| compound | symmetry | case | functional | remark | result | experimental value |
|---|---|---|---|---|---|---|
| Mg3Cu4In | I4/mmm | - | PBEsol+D3(BJ) | doubtful: it includes the strain energy of another functional's geometry | formation energy -0.09 eV per atom | - |
| ordered CrSeCl0.5I0.5 | Pmm2 | +2% biaxial strain in the (001) plane | MVS | - | largest spin moment on one atom 3.285 μB | - |
| RuRh8 | I4/mmm | -1% biaxial strain in the (001) plane | DFT-PBEsol | - | density of states within about 0.2 eV of the Fermi level 1.087 states/eV per atom; energy relative to the unstrained cell 4.705 meV/atom; mean in-plane stress, positive in tension -5.403 GPa | - |
| Y8InSb3Te4 | R-3m | - | MACE-MPA-0 (machine-learned potential) | - | shear modulus (Hill average) 29.66 GPa; Young's modulus (Hill average) 75.17 GPa; elastic constant C11 90.87 GPa; elastic constant C12 29.02 GPa; elastic constant C13 41.83 GPa; elastic constant C33 77.36 GPa | - |
| Sr2S3 | P-1 | - | DFT-PBEsol | - | calculated band gap 1.50 eV | - |
| ordered Hf0.75Ti0.25TaSi | Amm2 | -2% uniaxial strain along [010] | DFT-r2SCAN | - | density of states within about 0.4 eV of the Fermi level 0.450 states/eV per atom; energy relative to the unstrained cell 8.049 meV/atom; uniaxial stress, positive in tension -7.538 GPa | - |
| ordered CdAl1.5Ga0.5Te4 | C2 | - | DFT-r2SCAN | - | mean electron effective mass 0.50 electron masses | - |
| BaMg2Au2 | I4/mmm | - | PET-OMAD-S (machine-learned potential) | without LO-TO splitting | highest zone-center phonon frequency 253 cm⁻¹ | - |
| RbLiTeBr4Cl2 | C2 | on the lattice of CsLiTeBr4Cl2 | DFT-HSE06 | - | calculated band gap 3.46 eV | - |
| CsCuF6 | R-3 | - | DFT-HSE06 | - | formation energy -1.36 eV per atom | - |
| MnNi10 | C2/m | +1.2% uniaxial strain along [010] | MEAM (force field) | - | volume 11.1 Å³ per atom | - |
| CuMoO4-III | P-1 | - | DFT-PBEsol | not the ground state | formation energy -1.49 eV per atom | formation enthalpy -225 kcal/mol (298 K) |
| Sr2Au6Ge | Fm-3m | - | MS1 | - | density of states within about 0.2 eV of the Fermi level 0.309 states/eV per atom | - |
| NpRh2Ge2 | I4/mmm | +1.5% uniaxial strain along [001] | PBEsol+SOC | - | net magnetic moment 0.72 μB per atom | - |
| Pd3Cu2In2 | R-3m | +1% biaxial strain in the (0001) plane, other dimensions held | SevenNet-0 (machine-learned potential) | - | energy relative to the unstrained cell 2.684 meV/atom; mean in-plane stress, positive in tension 2.570 GPa | - |
| Sc2FeAl4Ge2 | I4/mmm | - | PBEsol+SOC | - | density of states within about 0.2 eV of the Fermi level 0.431 states/eV per atom | - |